Q: What does HSE give for an O vacancy near the amorphous Al2O3/β-Ga2O3(-201) interface (3.1 Å into the β-Ga2O3 from interface 2, at a site bonded to 3 Ga) (remark: one site in one model; a metastable level; this method missed its lab check)?
A: The vertical level above valence band of β-Ga2O3 (charge +1 to 0) is 4.23 eV, the lattice relaxation energy following the vertical +1 → 0 transition is 1.13 eV, the vertical level above valence band of β-Ga2O3 (charge 0 to +1) is 1.68 eV, the lattice relaxation energy following the vertical 0 → +1 transition is 1.42 eV and the ΔQ (+1/0) is 4.3 amu^½ Å.